Calculated properties

compound, symmetry, case, theory, result, measured
LiCuAl4, I4/mmm, (116) surface, r2SCAN meta-GGA, WF 4.09 eV, -
HoMgRuH6, F-43m, -, r2SCAN meta-GGA, density ρ 6.18 g/cc; E_hull (compound itself excluded from the hull) 48 meV per atom; D(EF) 0.27 per eV per atom, -
CuAl5S8 thiospinel, -, -, r2SCAN meta-GGA, bulk elastic modulus 98 GPa, -
ordered TaNb2Ga0.5Al1.5, Amm2, -, r²SCAN+rVV10, total magnetic moment per atom 0.00 μ_B/atom, -
Ba2GaBi2P2, Cccm, -, r2SCAN meta-GGA, 555 nm reflectivity contrast between light polarizations 14 points, -
Ba8Bi6O21, P-1, -, "r²SCAN, for the best-conducting or the mean polarisation", ħω_p of the lowest plasmon (most conductive polarisation or polarisation average) 0.61 eV, -
Sr2La, P4/nmm, -, revTPSS, total magnetic moment per atom 0.00 μ_B/atom, -
RaRuO4, Pnma, -, r2SCAN meta-GGA, V/N 17.4 Å3/atom, -
LiLaMg2, Cmcm, (130) surface, r2SCAN meta-GGA, WF 3.14 eV, -
HfO2 (hafnium dioxide), P42/mnm, temperature: 300, "Boltzmann equation in PET-MAD, on a structure that the potential relaxed and DFT didn't", "average phonon thermal conductivity at 300 K from Boltzmann transport with an ML potential 25.05 W/m·K; largest eigenvalue of the κl tensor at 300 K (MLIP + BTE) 31.20 W/m·K; LTC in the most thermally resistive direction at 300 K from the phonon Boltzmann equation with MLIP force constants 21.98 W/m·K; ratio of κL along the most conductive direction to that along the least conductive at 300 K (Boltzmann transport, ML interatomic potential) 1.42; isotopically pure mean κL at 300 K (MLIP, BTE) 25.20 W/m·K; mean frequency-normalised phonon linewidth at 300 K from MLIP-based Boltzmann transport 1.41 %", HfO2 (phase not stated): thermal conductivity = 1.7 W/(m K) (typical insulator ceramic)
Cs3P7, R3, -, r²SCAN+rVV10, total magnetic moment per atom 0.00 μ_B/atom, -
Zn2PdO3, P-4m2, -, r2SCAN meta-GGA, density ρ 6.54 g/cc; E_hull (compound itself excluded from the hull) 27 meV per atom; cohesive energy per atom 3.85 eV/atom, -
CaMo2O7, P21, -, HSE06 hybrid DFT, high-frequency relative permittivity 2.60; frequency of the lowest Γ-point optical mode 40 cm^-1; maximum phonon frequency ω_max at Γ (with NAC) 1044 cm^-1, -
TiCo4Be3, P4/mmm, -, DFT (PBEsol), total magnetic moment per atom 0.00 μ_B/atom, -
luzonite-type In0.25Ga0.75As, -, -, "r²SCAN+rVV10 with independent particles and G0W0's gap, at long wavelengths", Δn(ω→0) in the IPA 0.000; zero-frequency IPA refractive index n(0) 3.31, -
CaHgTi2O6, Pmn21, -, r2SCAN meta-GGA, G 73 GPa; Young's modulus (Y) 184 GPa, -